First-principles data

formula	symmetry	case	theory	remark	⁶⁹Ga quadrupolar coupling constant C$_Q$ [MHz]	spin-up minus spin-down electron count in the atom's Voronoi cell [electrons]
wurtzite GaN	P63mc	As on N's site next to interstitial F, charge 0, spin 1/2, about Cs symmetry, nucleus: Ga with 3 N at 1.93 to 1.94 Å and 1 As at 2.30 Å, 2.3 Å from the atom with the most spin, mean of 2 alike	PBEsol on HSE06 geometries	this charge is never the stable one	11.2	0.007